DFT results

| compound | space group | system | theory | remark | defect formation enthalpy ΔHf [eV] |
|---|---|---|---|---|---|
| Zn4SeTe3 | P-4m2 | neutral Zn vacancy (next to 4 Te), 32-atom cell, from the pure elements | MACE-MPA-0 (machine-learned potential) | - | 1.69 |
| laitakarite (Bi4Se3) | R-3m | neutral Se vacancy (3-fold site), under +0.8% of biaxial strain in the (0001) plane, 28-atom cell, Bi-rich | PET-MAD-S 1.6+D3(BJ) (machine-learned potential) | - | 1.14 |
| Cs2PtC2 | P-3m1 | neutral Cs vacancy, 30-atom cell, from the pure elements | r²SCAN | - | 1.81 |
| tetratantalum hafnium pentacarbide | Immm, #71 | neutral vacancy on the tantalum sublattice (site 1 of 2), 30-atom simulation cell, with respect to the elemental phases | PBE | - | 4.38 |
| C4 Mo2 Si1 Ti1 | P3m1, #156 | neutral vacancy on the molybdenum sublattice (site 3 of 4), 48-atom simulation cell, with respect to the elemental phases | PET-MAD-S 1.6 (machine-learned potential) | - | 3.15 |
| ordered Cd0.5Mg0.5S | P3m1, #156 | neutral vacancy on the cadmium sublattice, 36-atom simulation cell, with respect to the elemental phases | r²SCAN | doubtful: it includes the strain energy of another functional's geometry | 4.78 |
| Mo3 S4 Te4 Ti1 | P3m1, #156 | neutral tellurium on the sulfur site (site 1 of 4), 36-atom simulation cell, with respect to the elemental phases | PET-OMAD-S (machine-learned potential) | doubtful: it includes the strain energy of another functional's geometry | 0.69 |
| wurtzite magnesium telluride | - | neutral vacancy on the magnesium sublattice, 36-atom simulation cell, Te-rich chemical potentials | SevenNet-l3i5 (machine-learned potential) | - | 0.48 |
| 6R-calcium disilicide | - | neutral silicon self-interstitial, 24-atom simulation cell, Ca-rich chemical potentials | PET-OMat-S (machine-learned potential) | - | 2.51 |
| Bi1 Sb1 Se1 Te2 | R3m, #160 | neutral antimony on the bismuth site, 35-atom supercell at +2.4% equibiaxial strain parallel to (0001), pure elements as reservoirs | PBE+D3(BJ) | - | 0.31 |
| C1 Ge3 Si3 Sn1 | R3m, #160 | neutral interstitial copper, 32-atom simulation cell, with respect to the elemental phases | vdW-DF-cx | doubtful: it includes the strain energy of another functional's geometry | 0.25 |
| Al1 B5 N3 P3 | Cm, #8 | neutral vacancy on the boron sublattice (site 5 of 5), 36-atom simulation cell, with respect to the elemental phases | SevenNet-l3i5+D3(BJ) (machine-learned potential) | doubtful: it relaxed to a cell whose proportions differ from the given one's by over 8% | 0.99 |